Computed values

anion-doped polar o-Hf0.5Zr0.5O2 with 3.12% of the anion sites occupied by N and 1.56% of the O sites vacant as charge compensation (epitaxially strained to the (001) plane of the polar phase at -2% biaxial strain, in its own lowest-energy orientation, single Hf16Zr16O61N2 SQS) was studied in r2SCAN+rVV10 (remark: not checked against measurements), where its energy relative to the polar orthorhombic Pca2_1 film equals -26.7 meV per formula unit.